First-principles data

- Mo2Co [I4/mcm]: r²SCAN Co–Co nearest-neighbor distance 2.39 Å, NN Mo–Co separation 2.53 Å
- KAu3TiSe4 [P-43m]: r2SCAN+rVV10 NN Ti–Se separation 2.42 Å, NN Au–Se separation 2.63 Å, NN K–Se separation 3.00 Å
- Cs2RuCl5F [I4mm]: r2SCAN+rVV10 NN Ru–F separation 1.90 Å, NN Ru–Cl separation 2.30 Å, NN Cs–Cl separation 3.54 Å
- monoclinic YbYCl6 [C2]: r2SCAN+rVV10 NN Yb–Cl separation 2.60 Å, NN Y–Cl separation 2.64 Å